wurtzite MgTe
functional: DFT-PBEsol
cell length a: 4.562 Å
c lattice constant: 7.414 Å
experiment: a = 4.52, c = 7.33 Å (wurtzite)

Ta5Nb3C2N2 (space group Pm)
functional: DFT-PBEsol
formation energy per atom: -0.80 eV atom⁻¹